1. AgYBaSe2S in Cmcm, #63: r2SCAN+rVV10 rms displacement of S along the a axis at 298 K 0.089 Å, S rms displacement from equilibrium along b, ⟨u_b²⟩^(1/2), at 298 K 0.101 Å, rms thermal displacement of S atoms parallel to c at 298 K 0.088 Å
2. Ba2La2Mn4O11 in Cmmm: r2SCAN+U rms displacement of Mn along the a axis at 298 K 0.064 Å, Mn rms displacement from equilibrium along b, ⟨u_b²⟩^(1/2), at 298 K 0.059 Å, rms thermal displacement of Mn atoms parallel to c at 298 K 0.056 Å, rms displacement of O along the a axis at 298 K 0.087 Å, O rms displacement from equilibrium along b, ⟨u_b²⟩^(1/2), at 298 K 0.090 Å, rms thermal displacement of O atoms parallel to c at 298 K 0.081 Å
3. SmTlSe2 in R-3m, #166: r2SCAN+rVV10 rms thermal displacement of Tl atoms parallel to c at 298 K 0.147 Å, rms vibrational amplitude of thallium in a direction perpendicular to c at 298 K 0.150 Å, rms thermal displacement of Sm atoms parallel to c at 298 K 0.108 Å, rms vibrational amplitude of samarium in a direction perpendicular to c at 298 K 0.089 Å, rms thermal displacement of Se atoms parallel to c at 298 K 0.102 Å, rms vibrational amplitude of selenium in a direction perpendicular to c at 298 K 0.099 Å
4. InPd2Ti2Sb in I-42d, #122: r2SCAN meta-GGA rms thermal displacement of Ti atoms parallel to c at 298 K 0.075 Å, rms vibrational amplitude of titanium in a direction perpendicular to c at 298 K 0.075 Å, rms thermal displacement of Pd atoms parallel to c at 298 K 0.076 Å, rms vibrational amplitude of palladium in a direction perpendicular to c at 298 K 0.076 Å, rms thermal displacement of In atoms parallel to c at 298 K 0.077 Å, rms vibrational amplitude of indium in a direction perpendicular to c at 298 K 0.078 Å
5. potassium pyrosulfate (K2S2O7) in C2/c, #15: r2SCAN meta-GGA rms displacement of O along the a axis at 298 K 0.154 Å, O rms displacement from equilibrium along b, ⟨u_b²⟩^(1/2), at 298 K 0.172 Å, rms thermal displacement of O atoms parallel to c at 298 K 0.160 Å
6. ScAg2YO4 in P-3m1, #164: r2SCAN meta-GGA rms thermal displacement of O atoms parallel to c at 298 K 0.081 Å, rms vibrational amplitude of oxygen in a direction perpendicular to c at 298 K 0.089 Å
7. monoclinic double perovskite HoSr2SbO6: r2SCAN meta-GGA rms displacement of Sb along the a axis at 298 K 0.052 Å, Sb rms displacement from equilibrium along b, ⟨u_b²⟩^(1/2), at 298 K 0.052 Å, rms thermal displacement of Sb atoms parallel to c at 298 K 0.051 Å, rms displacement of O along the a axis at 298 K 0.087 Å, O rms displacement from equilibrium along b, ⟨u_b²⟩^(1/2), at 298 K 0.091 Å, rms thermal displacement of O atoms parallel to c at 298 K 0.088 Å
8. FeLi2Br4 in Cmmm, #65: r2SCAN+U rms displacement of Br along the a axis at 298 K 0.132 Å, Br rms displacement from equilibrium along b, ⟨u_b²⟩^(1/2), at 298 K 0.126 Å, rms thermal displacement of Br atoms parallel to c at 298 K 0.126 Å